Simulation summary

We ran LAK ΔSCF on r2SCAN geometries on an O atom (neighbours In at 2.09 Å (which has 6 O), In at 2.18 Å (5 O), In at 2.23 Å (6 O); 3.17 Å from the defect) at an O vacancy holding one H (charge -1; as H on metal; the missing O was bonded to 2 In and 1 Ga; nearest metals Ga at 1.9 Å, In at 2.3 Å, In at 2.5 Å, In at 3.6 Å and Ga at 3.7 Å) in amorphous In-Ga oxide (In:Ga = 1:1) (remark: not checked against measurements; a learned potential made the glass; it may ionize in a larger cell; metals trap two of the electrons, and in HSE06 such forms are almost never as stable as charge +1; without the cell's charged background, about 0.2 eV higher per unit of positive charge) and found that its ΔBE(O 1s) relative to the O mean in the defect-free film is -1.35 eV.
When an O atom (of a hydroxyl; neighbours Zn at 1.89 Å (which has 4 O), Zn at 1.94 Å (4 O), Zn at 2.05 Å (4 O); H at 1.060 Å; 1.06 Å from the defect) at interstitial H (charge +1; as a hydroxyl; nearest metals Zn at 2.4 Å, Zn at 2.4 Å, Zn at 2.5 Å, Zn at 2.6 Å and In at 2.6 Å) in amorphous indium-zinc oxide (1:2 In:Zn) is calculated with LAK ΔSCF on r2SCAN geometries (remark: a learned potential made the glass; without the cell's charged background, about 0.2 eV higher per unit of positive charge), the ΔBE(O 1s) relative to the O mean in the defect-free film is 1.89 eV.
We ran PBEsol ΔSCF on r2SCAN geometries on Zr on La's site in hexagonal La2O3 (P-3m1) (charge -1, atom: O with 1 Zr at 2.13 Å and 4 La at 2.74 to 2.75 Å, 2.1 Å from the defect) (remark: such values missed their lab check) and found that its O 1s binding energy shift with respect to the corresponding site in the pristine bulk is 0.33 eV and its O 1s core-level shift with respect to the site-averaged pristine bulk value is 0.07 eV.
We ran HSE06 ΔSCF on r2SCAN geometries on an O atom (neighbours Ga at 1.91 Å (which has 4 O), In at 2.20 Å (5 O), In at 2.30 Å (6 O), In at 2.50 Å (6 O); 2.46 Å from the defect) at an O vacancy holding one H (charge +1; as H on metal; the missing O was bonded to 2 In and 1 Ga; nearest metals In at 2.0 Å, Ga at 2.0 Å, In at 2.1 Å, Ga at 3.2 Å and Zn at 3.6 Å) in amorphous InGaZnO_x (In/Ga/Zn molar ratio 2/1/2) (remark: not checked against measurements; a learned potential made the glass; includes a lasting rearrangement of the glass; without the cell's charged background, about 0.2 eV higher per unit of positive charge) and found that its ΔBE(O 1s) relative to the O mean in the defect-free film is -0.08 eV.